First-principles data

* Lu2SeS (P4/mmm): WC (remark: doubtful: it includes the strain energy of another functional's geometry) enthalpy of mixing ΔH_mix from the Fm-3m end members LuS and LuSe 29.05 meV atom⁻¹